Calculated properties

We ran HSE06 on PtNi4 (I4/m) (-4.5% uniaxial strain along [110]) and found that its net magnetic moment μ is 0.79 μB/atom.